Calculated properties

ZrSr2O4 (Pbam, #55), arsenic dopant on an oxygen site (As(O)) (5-fold site), site fraction 1/16 by AK13 -> total magnetic moment per cell 1.008 μ_B, maximum local spin moment 0.399 μ_B
PbSnO3 (R-3c) by DFT-HSE06 -> a-axis length 5.765 Å, unit cell dimension c 14.00 Å, ρ_calc 9.246 g cm⁻³, average nearest-neighbor distance ⟨dNN⟩ 2.157 Å, minimum nearest-neighbour distance 2.059 Å; vs lab value: PbSnO3 (phase not stated): density = 8.1 g/cm³
AlB3N4 (P-43m, #215), neutral interstitial nitrogen (N(i)), 32-atom supercell, referenced to the pure elements by rSCAN (remark: doubtful: it includes the strain energy of another functional's geometry) -> E_form 5.70 eV
AgAl3 (Pmmn), (100) surface, 8.7 Å film by DFT-r2SCAN (remark: doubtful) -> work function φ 4.02 eV
ordered MoS1.25Te0.75 (Pm, #6), neutral tellurium antisite on the sulfur site (Te(S)) (site 5 of 5), simulation box of 24 atoms by HSE06+D3(BJ) -> calculated largest energy gap near the Fermi level 1.165 eV, calculated ε(lowest unoccupied) − ε(highest occupied) 1.165 eV
Ti4Hf2SiGeO16 (Immm, #71) by DFT-HSE06 -> calculated band gap 3.42 eV
Pb2SSe (Pmn21), (100) surface, 6.4 Å film by MACE-MPA-0 (machine-learned potential) -> surface energy per unit area 0.38 J m⁻²
Pt2Ta(001) (I4/mmm, #139), d_slab = 12.6 Å by DFT-PBEsol -> near-Fermi-level density of states (DOS, window half-width ≈ 0.2 eV) 0.571 states/eV per atom
In4Eu, (110) film, thickness ≈ 9 Å, Sn substituted for the outermost In by DFT-PBEsol -> net magnetization 1.40 μB/atom
Al2CuNi3Hf2 (P3m1, #156) by HLE17 -> near-Fermi-level density of states (DOS, window half-width ≈ 0.4 eV) 0.666 states/eV per atom
InPbClI2 (Cmcm), sheet, 1 layer by r2SCAN+rVV10 -> conduction band minimum below the vacuum level 3.33 eV
ordered BaS0.25Se0.75 (R-3m, #166), neutral barium monovacancy (V(Ba)) (next to 3 S and 3 Se), 32-atom supercell, referenced to the pure elements by r2SCAN+rVV10 -> E_form 7.96 eV
NiIrCr, (010) film, thickness ≈ 8 Å, indices referred to the ordered cell, V substituted for the outermost Cr by DFT-HSE06 -> calculated band gap 0.00 eV
Ru2LaP2(101) (I4/mmm, #139), d_slab = 11.3 Å by DFT-PBEsol -> work function φ 4.70 eV
Zn2CuRu (C2/m, #12), neutral ruthenium monovacancy (V(Ru)), 36-atom supercell, referenced to the pure elements by DFT-PBEsol -> E_form 1.15 eV
Cu3Pt5 (P1, #1), neutral platinum monovacancy (V(Pt)) (site 4 of 5), Cu-rich limit, 24-atom supercell by DFT-r2SCAN -> E_form 1.13 eV